N4 Sr4 Ta1 (space group P$\bar{1}$) | hybrid DFT (HSE06) | computed band gap 0.4 eV
dilithium sulfide (110) (space group P4$_{2}$/mnm) | DFT (r2SCAN) | surface energy 0.4 J/m²
B2 Ge1 O6 Zn1 (10$\bar{1}$4) (space group R$\bar{3}$) | DFT (r2SCAN) | ionization energy 7.6 eV
S21 Ta10 (space group Pmma) | r2SCAN+rVV10 | formation energy -1.2 eV per atom
ScMoAs22Te12Se24 (space group Pm) | r2SCAN+rVV10 | magnetic moment 0.0 μB per atom
As1 In2 P1 (space group Pna2$_{1}$) | hybrid DFT (HSE06) | computed band gap 0.9 eV
iridium(VI) oxide (space group Im$\bar{3}$) | DFT (r2SCAN) | magnetic moment 0.0 μB per atom
Cu2 Hf1 Nd3 O28 P1 S3 Te4 (space group P1) | r2SCAN+U | shear modulus 31 GPa | Young's modulus 78 GPa
Re4TcC3 (space group P63/mmc) | DFT (r2SCAN) | density 16.43 g/cm³ | energy above competing phases 45 meV/atom | cohesive energy 7.44 eV/atom | states at Fermi level 0.31 per eV per atom
KSr7Al4Nb4O24 (space group P-43m) | DFT (r2SCAN) | magnetic moment 0.0 μB per atom
Bi2OF4 (space group C2/c) | r2SCAN+rVV10 | density 8.85 g/cm³ | energy above competing phases -4 meV/atom | cohesive energy 4.04 eV/atom
Ti2AuC (space group P4/nmm) | DFT (LDA) | computed band gap 0.0 eV
In1 Li1 Mg3 Te5 (space group P1) | derived from HSE06, and from the study of doping limits (r2SCAN+rVV10, against HSE06's band edges) | span between the two doping limits 0.87 eV
Ba1 F6 Pb2 (space group I4/mmm) | r2SCAN+U | magnetic moment 0.0 μB per atom
C15 Li1 Nb12 S6 Ta6 (space group P$\bar{3}$1m) | DFT (r2SCAN) | formation energy -0.8 eV per atom
o-MgB$_{12}$C$_{2}$ | DFT (r2SCAN) | formation energy -0.2 eV per atom